{"formula": "gas-phase dissociation CrO2(OH)(OtBu)⁺ → CrO2(OH)⁺ + OtBu", "xc": "ωB97M-V//ωB97X-D3(BJ)", "remark": "not checked against measurements; the double hybrid and the other functionals disagree; the ion is at best metastable", "energy of dissociation at 0 K [eV]": 3.64}
{"formula": "bare (110)-oriented RuAl surface", "case": "ordered monolayer of the amine C18H39N (R-NH2 → RNH2*, R = octadecyl), 5.32 molecules/nm², 2 per cell", "xc": "optB88-vdW on rev-vdW-DF2 geometries", "remark": "this kind of calculation missed its lab check; r2SCAN+rVV10's magnetism here may be an artefact; such changes were mostly too negative; noisy by about 0.05 eV; its size may be too small, as electrons may leak into the layer", "Φ_coated − Φ_uncoated [eV]": -3.19}
{"formula": "6-cation-layer brookite TiO2(001) slab in vacuum", "case": "planes indexed in a 9.2 Å × 5.4 Å × 5.1 Å cell, 3 O → 2 N exchanges at a coverage of 1 per 50 Å² cell on each face", "xc": "r²SCAN+rVV10", "remark": "not checked against measurements", "surface excess stress parallel to the cell edge of length 5.44 Å (positive values indicate tension) [N/m]": -1.06, "in-plane surface stress normal to the 5.44 Å lattice vector (positive = tensile) [N/m]": -0.82, "surface shear stress magnitude along the 5.44 Å cell vector [N/m]": 0.80}
{"formula": "amorphous phase of In-Ga-Zn-O with 3:2:1 cation stoichiometry", "case": "O atom (bonded to 2 In and 2 Ga; 2.89 Å from the defect) at interstitial H (charge +1; as a hydroxyl; nearest metals Ga at 2.4 Å, In at 2.6 Å, Ga at 2.7 Å, Ga at 2.7 Å and In at 3.2 Å)", "xc": "LAK on r²SCAN geometries", "remark": "such values missed their lab check; a learned potential made the glass", "NQCC C_Q for ¹⁷O [MHz]": 2.80}
{"formula": "Pb single atom + V_Se(top) in free-standing 1T-HfSe2 monolayer", "xc": "rev-vdW-DF2 on r²SCAN+rVV10 geometries", "remark": "the same calculation in r2SCAN+rVV10 missed its lab check", "binding energy at the most stable site, relative to the free atom (positive = bound) [eV]": 2.98, "most favorable site energy, adatom on the perfect sheet as reference [eV]": -0.79}
{"formula": "homogeneous gas-phase protolytic reaction between SiCl3NH2 and NH3 producing SiCl2(NH2)2 and HCl", "xc": "ωB97X-D3(BJ)", "Si–Cl interatomic distance for the bond that reacts in the first reactant [Å]": 2.04, "Mayer bond order of the reacting Si-Cl bond in the first reactant": 1.20, "Hirshfeld partial charge on the Si atom of the first reactant [e]": 0.38, "H–N bond length (reacting bond, second reactant) [Å]": 1.01, "Mayer's bond order for the reacting hydrogen-nitrogen bond in the second-listed reactant": 1.00}
{"formula": "reaction HF* → F* + H* on Al/Cu-terminated θ-CuAl2(101)", "xc": "RPBE//rev-vdW-DF2", "forward activation barrier from the adsorbed reactant [eV]": 0.14, "energy of the activated complex relative to the reactant in the gas phase [eV]": 0.08}
{"formula": "H-covered Si(111)", "case": "reaction Cl(g) + H* → HCl(g) (abstraction by a radical) at a surface Si atom, 1.15 nm² cell", "xc": "HSE06-D3(BJ)//r²SCAN+rVV10 with a CCSD(T) cluster correction", "remark": "not checked against measurements; other bonds change too", "net energy change from isolated reactants to isolated products [eV]": -0.96, "ΔE_rxn from separated reactants to products still adsorbed on the surface [eV]": -1.09, "energy required to desorb the gaseous product [eV]": 0.13}
{"formula": "decomposition of adsorbed WO2 to adsorbed WO and adsorbed O on silicon-terminated tetragonal WSi2(112) with 16.9 extra silicon atoms preadsorbed per square nanometer", "case": "cell cross-section 1.24 nm^2", "xc": "harmonic transition-state theory on optB88-vdW//rev-vdW-DF2", "remark": "the same calculation in rev-vdW-DF2 missed its lab check on clean surfaces' barriers; the surface itself rearranges; an adsorbed state may be short-lived; the layer has a lower arrangement that the search missed", "log10(k_f/s⁻¹) at 200 °C": 12.6, "log10(k_f/s⁻¹) at 300 °C": 12.6, "log10(k_f/s⁻¹) at 400 °C": 12.6}
{"formula": "β-silicon nitride", "case": "Al_{Si}-H_{i} complex, M_tot = 0 μ_B at q = 0, M_tot = 1 μ_B at q = -1, metastable state at q = 0", "xc": "DD-r²SCAN", "remark": "a lower electronic state was found; one charge is never the lowest (negative U); one vibration describes it poorly; from an extrapolated curve; such barriers missed their lab check, and real ones can be far lower", "classical thermal barrier for electron capture from the 1D configuration-coordinate model, starting charge state 0 [eV]": 0.07}
{"formula": "hydroxylated bixbyite In2O3(111) surface with a bridging OH density of 3.4 nm⁻²", "case": "reaction O-H* + (O)2InMe* → (O)3In* + CH4 (later ligand exchange; following O-H* + InMe3 → O-InMe2* + CH4 and then O-H* + O-InMe2* → (O)2InMe* + CH4; the grafted In is bonded to three O of the surface), periodic surface cell, 1.78 nm²", "xc": "rev-vdW-DF2//r²SCAN+rVV10", "remark": "not checked against measurements", "E_rxn to the isolated products, best site sampled [eV]": 2.50}
{"formula": "the reaction HCHO* → HCO* + H* on Ru(0001) precovered with 3.1 Me-amd per nm²", "case": "1.59 nm² cell, Me-amd: N,N'-dimethylacetamidinate", "xc": "RPBE//rev-vdW-DF2", "forward activation barrier from the adsorbed reactant [eV]": 0.12}
{"formula": "rearranged form of bare C54-TiSi2(001), after adsorbing 7.7 S per nm²", "case": "1.57 nm^2 surface supercell", "xc": "r²SCAN+rVV10", "remark": "a rebuilt layer, which a real surface needn't reach", "⟨q_Bader⟩ before modification, surface Ti sites taking up 2 added S [e]": 1.25, "Q_Bader (mean, after modification) of surface Ti bonded to 2 added S [e]": 1.32, "bond distance before modification, averaged over the intact back bonds to the Si and Ti neighbors of surface Ti that goes on to bind 2 added S [Å]": 2.615, "average intact back-bond distance to Si and Ti on the modified surface, for surface Ti coordinated by 2 added S [Å]": 2.690}
{"formula": "m-hafnium oxide", "case": "Ta_{Hf}-H_{i} complex, M_tot = 1 μ_B at q = +1, M_tot = 0 μ_B at q = 0, metastable state at q = +1", "xc": "DD-r²SCAN", "remark": "one charge is never the lowest (negative U); a lower electronic state was found; the carrier changes its orbital on the way; one vibration describes it poorly; the host also self-traps holes; such barriers missed their lab check, and real ones can be far lower", "classical activation energy for hole capture at charge 0, from the CC diagram [eV]": 0.55, "Marcus barrier for hole capture in charge state 0 [eV]": 0.03}
{"formula": "monoclinic ZrO2", "sg": "P21/c", "case": "Nb on Zr's site next to interstitial O, charge -1", "xc": "r2SCAN meta-GGA", "remark": "such values missed their lab check", "ΔE_B(O 1s) w.r.t. perfect bulk (initial-state approx., 1 atom, 3.1 Å from defect center) [eV]": -0.11, "initial-state O 1s ΔBE referenced to the defect-free host (1 atom, distance to defect center 3.2 Å, algebraic minimum over 2 nonequivalent sites at that distance) [eV]": -0.24, "initial-state ΔE_B(O 1s) w.r.t. perfect crystal (one atom at r = 3.2 Å from defect center, higher-valued of 2 site types at this r) [eV]": -0.18, "initial-state O 1s ΔBE referenced to the defect-free host (1 atom, distance to defect center 3.3 Å, algebraic minimum over 2 nonequivalent sites at that distance) [eV]": -0.31, "initial-state ΔE_B(O 1s) w.r.t. perfect crystal (one atom at r = 3.3 Å from defect center, higher-valued of 2 site types at this r) [eV]": -0.22, "initial-state O 1s ΔBE referenced to the defect-free host (1 atom, distance to defect center 3.5 Å, algebraic minimum over 2 nonequivalent sites at that distance) [eV]": -0.30}
{"formula": "single Pt adatom on clean ZrN(100)", "xc": "r²SCAN+rVV10", "remark": "the program warned about an electronic state", "d_min(adatom–Zr) at the lowest-energy adsorption site [Å]": 2.63, "height above the topmost atom of the clean surface at the most stable adsorption site [Å]": 2.19, "Bader partial charge at the energetically preferred site [e]": -1.04, "adatom spin moment magnitude (Hirshfeld) at the preferred adsorption site [μB]": 0.00}
{"formula": "α-cristobalite SiO2(101) slab with single (Q3) silanols at a coverage of 4.9 nm⁻²", "case": "C atom (in C9H23HfN3; bonded to 3 H and N; C-N 1.45 Å; one of 2 alike) of the adsorbed product of the step O-Hf(NEtMe)3* + H → O-Hf(NEtMe)2(NMeCHMe)* + H2 (earlier: Hf(NEtMe)4 binds at O-H and loses NEtMe as HNEtMe), 0.61 nm⁻² coverage", "xc": "r²SCAN ΔSCF on r²SCAN+rVV10 geometries", "remark": "not checked against measurements; the product may have lower forms", "core-level C 1s binding-energy shift relative to C bonded to 3 H and N in gaseous Hf(NEtMe)4, a mean over 4 such atoms [eV]": -0.20, "initial-state C 1s chemical shift relative to C bonded to 3 H and N in gaseous Hf(NEtMe)4, averaged over 4 such sites [eV]": 0.24, "final-state (screening) contribution to the C 1s core-level shift relative to C bonded to 3 H and N in gaseous Hf(NEtMe)4, a mean over 4 such atoms [eV]": -0.44}
{"formula": "trigonal ditantalum nitride (Ta2N)", "sg": "P-31m, #162", "case": "migration of the beryllium interstitial", "xc": "r2SCAN meta-GGA", "QTAIM charge of Be in the ground-state configuration [e]": 0.53, "Be magnetic moment in the lowest-energy configuration [μB]": 0, "ΔV_rel (ground state) [Å3]": 7.5, "nearest beryllium-tantalum separation in the lowest-energy state [Å]": 2.23, "nearest beryllium-nitrogen separation in the lowest-energy state [Å]": 2.57}
{"formula": "HF2⁻/NH4⁺-driven aqueous cleavage of the Si-O bond in the SiO_xN_y model cluster Si(NH2)3-OSiH3", "case": "3 additional explicit water molecules, 1 M preassociated etchant, associative pathway", "xc": "PBE0-D3(BJ)/SMD//B3LYP-D4", "remark": "this method missed its lab check; the change with temperature is unreliable; probably overstates the barrier, as another protonated group would leave first", "log₁₀(k_TST/s⁻¹) per bond (80 °C, [preassociated etchant] = 1 M)": -0.9}
{"formula": "fluorine-passivated Si(100)-2×1 surface with a single F on every dimer atom", "case": "N atom (bonded to 2 C and Hf; N-C 1.45 Å, N-Hf 2.06 Å) of intact adsorbed HfCp(NMe2)3, 0.85 nm⁻² coverage", "xc": "HSE06 ΔSCF on r²SCAN+rVV10 geometries", "remark": "its lab check passed, but had no case like this; partly dissociated, with a bond stretched by over 18%; at best metastable, as a reacted form is lower", "N 1s BE (vs. E_vac of the adsorbate-free surface, one-point calibration to experiment) [eV]": 403.50}
{"formula": "zinc blende GeSi", "case": "Ta_{Si}", "xc": "r2SCAN meta-GGA", "remark": "the spin is unsure", "number of unpaired electrons (q = -1)": 2, "m_loc(Ta), q = 0, PAW-sphere projection [μB]": 0.62, "m_loc(Ta), q = -1, PAW-sphere projection [μB]": 1.08}
{"formula": "θ-alumina", "sg": "C2/m, #12", "case": "F_{O}, O site with Al coordination number 3 and average bond distance 1.79 Å, supercell moment 0 μB for charge +1, 1 μB for charge 0, metastable atomic arrangement for charge +1", "xc": "r2SCAN meta-GGA", "remark": "one charge is never the lowest (negative U); such energies were too low in their lab check", "vertical electron photoionization energy of the defect in charge state 0 [eV]": 3.19, "vertical emission energy for recombination of a valence band hole with the defect in charge state 0 [eV]": 2.37}
{"formula": "reaction Mo(PhMe)2* → Mo(PhMe)* + PhMe* on Mo(110) precovered with 1.1 PhMe per nm²", "case": "cell cross-section 1.75 nm^2", "xc": "RPBE//rev-vdW-DF2", "remark": "the barrier may be far too high, as the path may not begin at the reactant's lowest pose; the path may rise further; only an estimate, as no saddle converged; the reactant is unbound in this method, so this means little", "forward activation barrier from the adsorbed reactant [eV]": 0.95}
{"formula": "cubic ZnS (F-43m) with Al on 6.25% of the Zn sites (1.6×10²¹ cm⁻³)", "case": "periodic array of neutral dopants, at the undoped r2SCAN lattice, no spin-orbit coupling", "xc": "TASK on r²SCAN geometries", "remark": "the same calculation in HSE06 missed its lab check", "calculated bandgap shift of the undoped host with the same number of added electrons and a uniform compensating background [eV]": -0.097}